* ordered HgSe0.75S0.25 [P-1, triclinic]: MVS directionally averaged hole effective mass (harmonic mean) 0.719 m0, 50th-percentile optical transition energy 5.108 eV
* Sn3S2Se4 [P3m1, trigonal]: rev-vdW-DF2 directionally averaged hole effective mass (harmonic mean) 0.634 m0
* In2Ga5P7 [R3m], +4.5% uniaxial strain along [0001], other dimensions held: DFT-r2SCAN directionally averaged hole effective mass (harmonic mean) 0.286 m0, energy relative to the unstrained structure 21.70 meV/atom, uniaxial stress σ (positive in tension) 6.953 GPa
* C20H16 [P-1, triclinic]: rVV10 (remark: doubtful: the cell isn't fully relaxed) directionally averaged hole effective mass (harmonic mean) 2.880 m0